bare Cu(111), reaction [C5HF6O2]* + HfCp(NMe2)3 → NMe2* + [C5HF6O2]Hf(C5H5)(NMe2)2* (HfCp(NMe2)3 = (cyclopentadienyl)tris(dimethylamido)hafnium) at a full inhibitor layer of hexafluoroacetylacetone (enol) (bound by Hhfac → C5HO2F6* + ½ H2; 2.7 per nm²), less one molecule per cell,, 1.48 nm² cell, gas at 10 Pa
functional: transition-state theory on r2SCAN+rVV10
remark: not checked against measurements; with estimated vibrations
log10 of the prefactor of the reaction from the adsorbed state in s⁻¹ (250 °C): 12.7
log10 of the rate constant of the reaction from the adsorbed state in s⁻¹ (250 °C): 1.9

Ti-site-substituted SrTiO3 in the perovskite structure (1 Si per 4 f.u.), zero-stress P4/m structure, apc ≤ bpc ≤ cpc, single domain, fixed strain, T = 0 K
functional: PBEsol
remark: the same calculation in r2SCAN+rVV10 missed its lab check; omits the quantum motion that keeps real SrTiO3 non-polar
permittivity between fields of ±1 MV/cm (along b): 112
polarization induced by 1 MV/cm (along b): 9.82 μC/cm²
energy density stored at 1 MV/cm (along b): 4.42 J/cm³

the gas-phase reaction MoOF4 + Si(NH2)(OSiH3)3 → MoO(NHSi(OSiH3)3)F3 + HF, second reactant: a molecular model of an amino group on oxide; surface modeled: silicon oxynitride
functional: ωB97X-D3(BJ)
activation entropy at 298 K and 1 bar (from separated reactants, singlet path): -191.2 J/(mol K)
zero-point contribution to the activation enthalpy (from separated reactants, singlet path): -3.4 kJ/mol

reaction Mo((CH3)3CN)* → Mo(CH3C(CH2)(CH3)N)* + H* on Si-terminated hexagonal MoSi2(10-11)
functional: harmonic transition-state theory on optB88-vdW//rev-vdW-DF2
remark: the same calculation in rev-vdW-DF2 missed its lab check on barriers
log10 of the forward rate constant in s⁻¹ (200 °C): -5.2
log10 of the forward rate constant in s⁻¹ (300 °C): -2.2
log10 of the forward rate constant in s⁻¹ (400 °C): -0.1
log10 of the backward rate constant in s⁻¹ (300 °C, per site at unit coverages): -3.1

amorphous InGaZnO4, O atom (bonded to 3 In and 1 Zn; 2.81 Å from the defect) at an O vacancy holding two H (charge 0; as two H on metals; the missing O was bonded to 3 In and 1 Zn; nearest metals In at 1.8 Å, Zn at 2.0 Å, In at 2.2 Å, In at 2.6 Å and Ga at 3.5 Å)
functional: LAK on r2SCAN geometries
remark: such values missed their lab check; a learned potential made the glass; includes a lasting rearrangement of the glass; the sign means little, as η is near 1
quadrupole coupling C_Q of ¹⁷O: -2.14 MHz

P at the Ru(0001)/TiN(111) coincidence interface with Ti-terminated TiN, area per solute 1.01 nm², supercell with 16:13 surface cells, rotation angle 13.9°, in-plane strains in TiN of 0.3% and 0.3%
functional: RPBE
remark: the same calculation in r2SCAN missed its lab check; an idealized interface, with no sites tried inside the TiN; the conductor would break within itself first
Rice-Wang change in the work of separation per solute atom (negative if embrittling) (solute on the Ru fracture surface): -1.18 eV

amorphous Ga-Zn oxide (Ga:Zn = 1:1), Zn atom (bonded to 5 O; 2.98 Å from the defect) at an O vacancy holding two H (charge 0; as two H on metals; the missing O was bonded to 2 Ga and 2 Zn; nearest metals Ga at 1.9 Å, Zn at 2.3 Å, Zn at 2.7 Å, Zn at 3.0 Å and Ga at 3.0 Å)
functional: r2SCAN
remark: such values missed their lab check; a learned potential made the glass
quadrupole coupling C_Q of ⁶⁷Zn: -15.5 MHz
field-gradient asymmetry η: 0.84

the reaction SiH3I* → SiH2I* + H* on Mo(111)
functional: rev-vdW-DF2
remark: this method missed its lab check; it probably has a faster way to split; only an estimate, as no saddle converged; a reactant or product has no intact minimum
energy of the transition state relative to the gas-phase reactant: -2.22 eV

MFM capacitor at V = 0 (film: Pca21 ZrO2 (001), both electrodes: Cu (111)), 8 cation planes thick, fcc Cu strained to fit the film, abrupt single-domain model, polarization counted from cubic fluorite, planes counted from the interface that the polarization points away from
functional: r2SCAN+rVV10
remark: not checked against measurements
mean cation Bader charge in cation plane 7: 2.68 e
mean cation Bader charge in cation plane 8: 2.49 e

the aqueous equilibrium [Pt(H2O)4]²⁺ + NO3⁻ ⇌ [Pt(NO3)(H2O)3]⁺ + H2O, ligand, in any protonation state: nitrate
functional: ωB97M-V/SMD//B3LYP-D4 with 12 explicit outer waters
remark: this method missed its lab check; the method's mean absolute error on like measurements is 1.8 log units
log10 of the binding constant at 25 °C: 0.0
standard Gibbs energy of reaction at 25 °C: -0.2 kJ/mol

interstitial H in amorphous In-Zn oxide (In:Zn = 1:1), mean over samples
functional: HSE06 (relaxed in HSE06) + transition-state theory with r2SCAN prefactors
remark: a learned potential made the glass; the activation energy is too high, to judge by measurements
activation energy of the defect's diffusivity (charge +1, 100 to 400 °C): 1.16 eV

CoSi2 [Fm-3m], interstitial Ru (Ru_i)
functional: r2SCAN
relaxation volume (192-site supercell): 9.1 Å³
distance from the defect atom to the nearest Si atom: 2.44 Å
Bader charge of the Ru defect atom: -0.81 e

W [Im-3m], monovacancy (V_W)
functional: r2SCAN + defect scattering theory
remark: spin-orbit coupling would change it
residual resistivity in the dilute limit: 13.4 μΩ cm per at.%

a-Si3N4 surface bearing 4.3 NH2 groups and 4.3 NH groups per nm², MoCl5 adsorbed on a full inhibitor layer of CF3COOH (bound by CF3COOH + NH2* → C2O2F3* + NH3; 3.4 per nm²), surface cell area 1.16 nm²
functional: r2SCAN+rVV10
remark: not checked against measurements; one patch of a glass that a learned potential made; the slab has a lower form
molecular adsorption energy (negative if bound): -0.70 eV

decomposition of surface-bound CH3CH to surface-bound CH2CH and hydrogen adatom on Ru(10-15)
functional: harmonic transition-state theory on r2SCAN+rVV10//rev-vdW-DF2
remark: the same calculation in rev-vdW-DF2 missed its lab check on barriers
log10 of the forward rate constant in s⁻¹ (200 °C): 11.0
log10 of the forward rate constant in s⁻¹ (300 °C): 11.2
log10 of the forward rate constant in s⁻¹ (400 °C): 11.4
log10 of the backward rate constant in s⁻¹ (300 °C, per site at unit coverages): 5.9

the gas-phase dissociation HfCpMe → HfMe + Cp
functional: B2GP-PLYP-D3(BJ)//ωB97X-D3(BJ)
remark: not checked against measurements
bond dissociation energy at 0 K: 4.47 eV

O atom elimination from MoOS upon gas-phase electron capture to leave the MoS⁻ anion
functional: ωB97M-V//ωB97X-D3(BJ)
remark: not checked against measurements
thermochemical threshold energy at 0 K: 4.61 eV

α-As2Te3, H at the Te position (H_Te), Wyckoff letter i, multiplicity 4, bonded to 3 As, mean bond length 2.80 Å
functional: DD-RSH-CAM
distance from the H atom to its nearest neighbour, As (charge +1): 1.54 Å
displacement of the H atom from the lattice site (charge +1): 1.26 Å
distance from the H atom to its nearest neighbour, As (charge -1): 1.53 Å
displacement of the H atom from the lattice site (charge -1): 1.26 Å

amorphous Ga-Zn-O with Ga:Zn = 1:2, Zn atom (neighbours O at 1.89, 1.95 and 1.96 Å; nearest metal Ga at 2.94 Å; 3.89 Å from the defect) at an O vacancy (charge +1; the missing O was bonded to 1 Ga and 3 Zn; nearest metals Ga at 1.9 Å, Zn at 2.2 Å, Zn at 2.3 Å, Zn at 2.5 Å and Zn at 3.5 Å)
functional: LAK on r2SCAN geometries
remark: a learned potential made the glass; it may ionize in a larger cell; this form is never the stable one in HSE06
net s spin on the atom (in its PAW sphere): 0.005 electrons
net p spin on the atom (in its PAW sphere): 0.002 electrons
net d spin on the atom (in its PAW sphere): 0.000 electrons

vitreous Al2O3, reaction Al-O + NH3 → Al-NH2 + H-O of one molecule with one Al-O bond, one bond chosen for a low-lying TS, d(Al–O) = 1.88 Å, ∠Al–O–Al = 94° and 131° from this bond, 5 O on the attacked Al, 3 Al on the leaving O
functional: r2SCAN+rVV10
remark: a learned potential made the glass; other bonds change too
zero-point correction to the energy of the molecule beside the bond before it reacts (relative to the free gas and the empty glass): 0.17 eV

gaseous MgF(NH2), name: amidofluoromagnesium
functional: ωB97M-V//ωB97X-D3(BJ)
change in the cation's energy on relaxing from the neutral's geometry: -0.27 eV
change in the anion's energy on relaxing from the neutral's geometry: -0.25 eV

hydrogen-covered In0.25Ga0.75N(000-1), reaction Mg(C5H5)2(g) + H* → MgC5H5* + C5H6(g) (exchange with a surface group; the molecule's C atom bonds to the surface group's H atom, and the rest of the molecule stays on the surface) at a surface N atom, H coverage of 3/4 monolayer, surface supercell of 1.11 nm²
functional: r2SCAN+rVV10
remark: one random arrangement of the alloy
Bader charge of the reacting N atom at the transition state: -1.65 e
Bader charge of the reacting H atom at the transition state: 0.28 e
Bader charge of the reacting Mg atom at the transition state: 1.73 e

Si–C cleavage reaction of Si(OH)F2-CH2SiH3 (a cluster modeling SiC or SiCO) with HF in water, explicit solvation by 3 further H2O, 1 mol dm⁻³ etchant, associative mechanism as an alternative to the lowest route found
functional: DLPNO-CCSD(T)/CBS//B3LYP-D4 plus ωB97M-V/SMD solvation
remark: this method missed its lab check
Gibbs energy barrier at 25 °C (largest rise from the reactants or any minimum reached first): 156.3 kJ/mol

vitreous Y2Si2O7, reaction Si-O + H2O → Si-OH + H-O of one molecule with one Si-O bond, one representative site: d(Si–O) = 1.64 Å, attacked Si neighbors 4 O, leaving O neighbors 1 Si + 2 Y, ∠Si–O–X = 97°, 124° from this bond
functional: rev-vdW-DF2 on r2SCAN+rVV10 geometries
remark: barely checked against measurements; a learned potential made the glass; other bonds change too; probably about 0.2 eV too low, to judge by coupled cluster on molecules; the search is unsure in glasses with a metal; the highest of 2 saddles; a higher saddle may lie on the way
transition-state energy (relative to the free gas and the empty glass): 1.58 eV